We ran r2SCAN+SOC on orthorhombic Pd$_3$MoTi$_2$Ge$_3$ (Amm2) and found that its cell volume per atom is 15.4 A^3/atom.
We ran r2SCAN on monoclinic BiAg$_2$AsO$_6$ (C2) (uniaxial strain ∥ [100]: -1.2%) and found that its lowest optical-branch frequency at the BZ center (negative for an imaginary mode) is 63.71 1/cm.
We ran vdW-DF on tetragonal Au$_5$La (P4/mmm) and found that its cell volume per atom is 22.0 A^3/atom.
We ran r2SCAN on tetragonal IrB (iridium monoboride) (P4/nmm) and found that its computed E$_{gap}$ is 0.00 eV.
We ran HSE06 on rhombohedral Al$_4$InP$_2$As$_3$ (R3m) and found that its computed minimum direct energy gap is 1.972 eV.
We ran r2SCAN on tetragonal SnPtCa (P4/nmm) and found that its density of electronic states g(E) within roughly 0.2 eV on either side of the Fermi level is 0.555 states/eV per atom.
We ran HISS on cubic AlCuNiIr (F-43m) and found that its elastic constant C$_{44}$ is 128.5 GPa and its Hill-averaged Poisson ratio is 0.337.
When triclinic Bi$_2$Cl$_2$I$_3$Br (P1) is calculated with HLE16, the mean high-frequency relative permittivity is 4.061 and the orientationally averaged refractive index in the long-wavelength limit is 2.015.
When trigonal AlIn$_3$N$_3$P (P3m1) is calculated with MN15-L, the density of electronic states g(E) within roughly 0.2 eV on either side of the Fermi level is 0.073 states/eV per atom.
We ran MACE-MPA-0 (machine-learned potential) on tetragonal Ac$_2$ZnO$_4$ (I4/mmm) and found that its cell volume per atom is 15.1 A^3/atom.
We ran r2SCAN on tetragonal RuTa$_2$ (I4/mmm) and found that its room-temperature resistivity is 43.8 uOhm cm.
We ran PBEsol on WAu5 (R32) (remark: doubtful: the cells may be in different spin or electronic states, so their differences needn't come from the stated change) and found that its c-axis resistivity–mean free path product is 10.26 10⁻¹⁶ Ω m².
When rhombohedral CuLuO$_2$ (R-3m) is calculated with r2SCAN+D3(BJ)-ATM, the formation energy from the elements is -2.59 eV atom⁻¹.
We ran MACE-MPA-0 (machine-learned potential) on rhombohedral MgGeSe$_3$ (R-3) (remark: without LO-TO splitting) and found that its highest phonon wavenumber at q = 0 (without LO–TO splitting) is 230 1/cm.
When NiSnF6 (R-3) (at 10 GPa) is calculated with HSE06, the max. atomic spin moment m$_s$ is 1.797 Bohr magnetons.
When Hf2CrMn2Fe (C2/m) is calculated with MACE-MPA-0 (machine-learned potential), the isotropic shear modulus μ (Hill approximation) is 61.51 GPa, the Hill-averaged Young's modulus is 164.8 GPa, the Hill-averaged Poisson ratio is 0.340, the speed of sound (longitudinal, polycrystalline) is 4.809 km/s, the S-wave velocity of the polycrystalline material is 2.368 km/s and the Debye temperature (elastic) is 324.6 K.